Calculated properties

Formula & Symmetry & Case & Functional & Remark & Result \\
\hline
Si(001)-2x1:Cl & - & reaction Ge2H6(g) + Cl* → GeH3* + GeH3Cl(g) (exchange with a surface group; the two bonds swap partners) at a surface Ge atom next to Si, 2.36 nm² cell & r2SCAN+rVV10 & not checked against measurements; a lower path may exist; includes a rearrangement after desorption & energetic span of the reaction path, desorption included (largest rise from any state to a later one) 2.12 eV \\
amorphous indium gallium zinc oxide with an atomic ratio of In:Ga:Zn = 2:2:1 & - & Ga atom (bonded to 5 O; 3.96 Å from the defect) at interstitial H (charge -1; as H on metal; nearest metals In at 1.9 Å, In at 2.0 Å, In at 2.2 Å, Zn at 2.9 Å and Ga at 3.2 Å) & r2SCAN & such values missed their lab check; a learned potential made the glass; usually not the lowest form at this charge & NQCC C_Q for Ga-71 16.6 MHz; quadrupole asymmetry parameter η 0.07 \\
Hf3As2 & Pnma & r2SCAN structure, axes b < c < a & HSE06 & - & ⟨vF⟩ 4.20 ×10⁵ m/s \\
isolated neutral Y–Te diatomic system & - & lowest electronic state found, positive if the Te end is positive & scalar-relativistic r2SCAN & - & dipole moment at R = 1.4 Å -1.10 D; dipole moment at R = 1.5 Å 0.73 D; dipole moment at R = 1.6 Å -1.02 D; dipole moment at R = 1.8 Å -2.78 D; dipole moment at R = 2 Å -4.26 D; dipole moment at R = 2.2 Å -5.08 D \\
amorphous In-Ga-Zn oxide (In:Ga:Zn = 5:1:6) & - & O atom (neighbours Ga at 1.97 Å (which has 5 O), Zn at 2.06 Å (5 O), In at 2.11 Å (5 O), In at 2.24 Å (6 O); 2.59 Å from the defect) at an O vacancy (charge 0; the missing O was bonded to 3 In and 1 Zn; nearest metals In at 1.5 Å, Zn at 1.8 Å, In at 2.3 Å, In at 2.9 Å and Zn at 3.3 Å) & HSE06 ΔSCF on r2SCAN geometries & not checked against measurements; a learned potential made the glass & O 1s core-level binding energy shift relative to the O average in the defect-free film 0.36 eV \\
gaseous [InEt3]2 & - & - & PBE0-D3(BJ) & - & dipole moment 0.11 D; energy of the highest-lying occupied molecular orbital -6.33 eV; calculated H-L gap 5.92 eV; ZPVE 1017.8 kJ mol⁻¹; S°(298 K) 707 J/(mol K); strongest infrared absorption peak, harmonic wavenumber 3026 cm-1 \\
the gas-phase ion-pair formation e⁻ + GaF2I → GaF2⁺ + I⁻ + e⁻ & - & - & CCSD(T)//ωB97X-D3(BJ) & not checked against measurements & thermochemical threshold Eth(0 K) 9.24 eV \\
amorphous indium gallium zinc oxide with an atomic ratio of In:Ga:Zn = 3:1:2 & - & In atom (neighbours O at 2.10, 2.16, 2.18, 2.19 and 2.20 Å; nearest metal Ga at 2.97 Å; 2.5 Å from the defect) at an O vacancy (charge +1; the missing O was bonded to 1 In, 1 Ga and 2 Zn; nearest metals Zn at 2.1 Å, Zn at 2.1 Å, In at 2.5 Å, Ga at 2.9 Å and Ga at 3.2 Å) & HSE06 on r2SCAN geometries & a learned potential made the glass; it may ionize in a larger cell; this form is never the stable one in HSE06 & site-projected s spin magnetisation (PAW sphere) 0.009 electrons; np↑ − np↓ within the atomic PAW sphere 0.004 electrons; atomic d spin population ρd within the PAW radius 0.002 electrons \\
surface step AlH2(N(CH3)3)* → AlH(N(CH3)3)* + H* on the Al/Ni-terminated NiAl(110) surface & - & - & RPBE//rev-vdW-DF2 & - & forward activation barrier from the adsorbed reactant 0.16 eV \\
H⁻ formation from gaseous C2H3 by electron-induced ion-pair dissociation, leaving CH2C⁺ & - & parent molecule: vinyl radical & ωB97M-V//ωB97X-D3(BJ) & not checked against measurements & thermochemical threshold Eth(0 K) 13.69 eV \\
surface reaction Ta(CH3O)2(NH)* → Ta(CH3O)2* + NH* on the N termination of ε-phase TaN(10-11) & - & - & RPBE//rev-vdW-DF2 & this method puts whole depositions too far uphill & ΔE of reaction with adsorbates at infinite separation 0.31 eV \\
5-layer stack of WS2 in AbA BcB CbC AcA CbC stacking & - & sites lettered from the bottom, anions in capitals & LDA & not checked against measurements & mean on-site electrostatic potential of layer 2 with respect to that of layer 1 (layers labeled from the bottom) -66.5 mV; mean on-site electrostatic potential of layer 3 with respect to that of layer 2 (layers labeled from the bottom) -0.2 mV; mean on-site electrostatic potential of layer 4 with respect to that of layer 3 (layers labeled from the bottom) 77.7 mV; mean on-site electrostatic potential of layer 5 with respect to that of layer 4 (layers labeled from the bottom) -90.2 mV \\